Computed values

* Al5PAs2Sb2 [#8], +2.4% uniaxial strain parallel to [001]: DFT-PBE (remark: doubtful) hole effective mass (harmonic mean over directions) 0.339 m_e
* YPb2NbO6 [#123], lattice fixed to that of ScPb2NbO6: DFT-PBEsol (remark: doubtful) hole effective mass (harmonic mean over directions) 0.650 m_e
* GeSiS2Se2 [#5]: mBJ (remark: doubtful) hole effective mass (harmonic mean over directions) 0.835 m_e
* thorium brannerite (ThTi2O6), +2% uniaxial strain parallel to [001]: DFT-PBEsol hole effective mass (harmonic mean over directions) 1.335 m_e, elastic strain energy 3.530 meV per atom, uniaxial stress (+ tensile, − compressive) 4.393 GPa
* 1T-HfS2, +2% [1-100] uniaxial strain, lateral dimensions fixed: GLLB-SC hole effective mass (harmonic mean over directions) 0.773 m_e
* KScHf2O6 [#38], at 5 GPa: AM05 hole effective mass (harmonic mean over directions) 1.721 m_e
* Cd2ZnSeTe2 [#44]: DFT-PBEsol hole effective mass (harmonic mean over directions) 0.133 m_e
* ordered In0.5Ga0.5S [#187]: PBE+D3 hole effective mass (harmonic mean over directions) 0.352 m_e